compound	theory	result
YZn (B<sub>2</sub>) for Zn richness = 0.6	PBE surface energies in the Wulff construction	share of {100} facets 16.2 %
ZrN (B1) at N richness 0.2	our DFT code (PBE, five facets)	share of {100} facets 100 %; mean work function 2.32 eV; mean surface stress 3.65 N/m
AuIn<sub>2</sub> (C<sub>1</sub>) for In richness = 0.15	PBE surface energies in the Wulff construction	share of {100} facets 0.000 %; share of the leading facets 41.5 %
TaC (B<sub>1</sub>) for C richness = 0.8	VASP (PBEsol)	share of {100} facets 100 %; spread of the work function 22 meV
CoGa (B<sub>2</sub>) for Ga richness = 0.8	our DFT code (PBE, five facets)	share of {100} facets 28.6 %; share of the leading facets 42.0 %; mean work function 4.49 eV; mean surface stress 2.50 N/m